{"formula": "GaZn2AgO4", "sg": "#121", "case": "cobalt dopant on a silver site, site fraction 1/4", "xc": "optB88-vdW", "remark": "doubtful: it includes the strain energy of another functional's geometry", "substitutional energy [eV]": 0.25}
{"formula": "Pd2Ca6Ge", "sg": "#189", "xc": "BEEF-vdW", "remark": "doubtful: it includes the strain energy of another functional's geometry", "heat of formation [eV per atom]": -0.51}
{"formula": "Mg6Pt2Ag", "sg": "P-3m1", "case": "(10-10) surface, 11.9 Å film", "xc": "WC", "electron work function [eV]": 3.38}
{"formula": "thortveitite-type Sc2Ge2O7", "case": "copper dopant on a germanium site, site fraction 1/8", "xc": "r2SCAN+rVV10", "net spin magnetisation per cell [μ_B]": 1, "largest local magnetic moment (spin contribution) [μ_B]": 0.402}
{"formula": "GaNi4Y2Ge3", "sg": "#115", "xc": "GGA-PBEsol", "V/N [Å³/atom]": 15.5}
{"formula": "AgScTe2", "sg": "#160", "xc": "PBE0", "theoretical largest eigenvalue gap in the neighborhood of the Fermi level [eV]": 1.764, "theoretical occupied-unoccupied gap [eV]": 1.764}
{"formula": "BiCa4Sb3O14", "sg": "#12", "xc": "SOGGA11", "V/N [Å³/atom]": 13.8}
{"formula": "ZrRu2Si2", "sg": "I4/mmm", "xc": "HISS", "V/N [Å³/atom]": 15.2}
{"formula": "Al2Hf3", "sg": "#136", "case": "(100) surface plane, 3.7 Å slab", "xc": "r2SCAN+SOC", "electron work function [eV]": 3.99}
{"formula": "9R Li", "sg": "#166", "xc": "GGA-PBEsol", "near-Fermi-level density of states (DOS, window half-width ≈ 0.2 eV) [states/eV per atom]": 0.492, "⟨vF⟩ [10⁵ m/s]": 7.686}
{"formula": "NiCo2W", "sg": "#119", "xc": "PBEsol+DMFT", "largest lasting magnetic moment of any d shell in the paramagnetic regime [μ_B]": 0.401, "largest instantaneous d-shell moment m_inst [μ_B]": 1.488}
{"formula": "VRh2Ga", "sg": "I4/mmm", "case": "neutral Ga-on-V antisite, 32-atom cell, from the pure elements", "xc": "vdW-DF2", "remark": "doubtful: it includes the strain energy of another functional's geometry", "E_form [eV]": 0.37}
{"formula": "In3Sc2Y3N8", "sg": "#8", "case": "neutral nitrogen-site vacancy (site 8 of 8), periodic cell with 32 atoms", "xc": "r²SCAN", "mean radial shift ⟨Δr⟩ of the defect's first neighbours (negative if inward) [angstrom]": 0.037, "maximum atomic displacement in the host lattice [angstrom]": 0.062}
{"formula": "Sb4S3SeTe2", "sg": "#160", "xc": "r2SCAN+D3(BJ)", "arithmetic mean of the Voigt and Reuss shear moduli [GPa]": 20.27, "Young's modulus (Voigt–Reuss–Hill average) [GPa]": 51.10, "C11 [GPa]": 85.02, "C12 [GPa]": 33.45}
{"formula": "YZnIn2", "sg": "P4/mmm", "case": "neutral In vacancy, 32-atom cell, from the pure elements", "xc": "HSE", "remark": "doubtful: it includes the strain energy of another functional's geometry", "E_form [eV]": 1.69}
{"formula": "AgCuZn2", "sg": "R-3m", "case": "(11-20) surface, 6.9 Å film", "xc": "SOGGA", "remark": "doubtful: it includes the strain energy of another functional's geometry", "surface energy γ [J/m2]": 1.42}
{"formula": "Al3PdSr", "case": "(100)-oriented slab, around 13 Å in thickness", "xc": "GGA-PBEsol", "remark": "doubtful", "near-Fermi-level density of states (DOS, window half-width ≈ 0.2 eV) [states/eV per atom]": 0.524}
{"formula": "AlCu4", "sg": "#164", "case": "(10-10) surface plane, 9.1 Å slab", "xc": "HSE", "theoretical electronic band gap [eV]": 0.00}
{"formula": "ScAl2B3N6", "sg": "Cm", "xc": "r²SCAN", "remark": "doubtful: it includes the strain energy of another functional's geometry", "heat of formation [eV per atom]": -1.12}
{"formula": "Al3MgEu", "sg": "#22", "xc": "r²SCAN", "bulk elastic modulus [GPa]": 54}
{"formula": "MnFe3N4", "sg": "I-42m", "xc": "GGA-PBEsol", "near-Fermi-level density of states (DOS, window half-width ≈ 0.4 eV) [states/eV per atom]": 0.800}
{"formula": "In2BP3", "sg": "I-4m2", "case": "(100) surface, 5.6 Å film", "xc": "r²SCAN", "average nearest-neighbour interatomic distance [angstrom]": 2.270, "separation of the film's two opposite outermost atomic planes [angstrom]": 4.596, "shortest interatomic distance d_min [angstrom]": 1.931}
{"formula": "monoclinic ZrO2", "sg": "#14", "case": "(001) surface plane, 10.4 Å slab", "measured": "ZrO2 (phase not stated): electron affinity 2.5 eV", "xc": "HSE06@PBE", "electron affinity χ [eV]": 2.80}
{"formula": "Sn3Ge4C", "sg": "#156", "case": "(11-20) surface plane, 4.0 Å slab", "xc": "r2SCAN+rVV10", "near-Fermi-level density of states (DOS, window half-width ≈ 0.2 eV) [states/eV per atom]": 0.455}